First-principles data

Crystal; Symmetry; Functional; Result
CaLaPd8B2; P6/mmm; DFT-r2SCAN; "quadrupole coupling size (La) 82.9 MHz; highest NQR line (La) 17.8 MHz; field gradient Vzz (B) -0.62 ×10²¹ V/m²; field gradient's asymmetry (B) 0.00; quadrupole coupling size (B) 0.607 MHz; highest NQR line (B) 0.303 MHz"
trigonal SrTe₂O₆; P312; DFT-r2SCAN; "mean Bader basin volume (Sr) 18.2 Å³; mean Bader basin volume (Te) 11.9 Å³; mean Bader basin volume (O) 16.1 Å³"
rhombohedral Sc₄RhZnGa₂; R-3m; DFT-r2SCAN; "reflectance (450 nm) 43 %; reflectance (550 nm) 46 %; reflectance (633 nm) 46 %; reflectance (650 nm) 46 %"
orthorhombic RbPbBr₃; Pnma; r²SCAN+rVV10 shifted to the HSE06 gap; "onset of direct absorption at 1 per μm 3.79 eV; calculated onset above band gap 0.19 eV; onset of direct absorption at 10 per μm 4.55 eV; direct absorption at 589 nm 0.00 per μm; efficiency of an ideal solar cell 0.5 μm thick by direct absorption 0.3 %"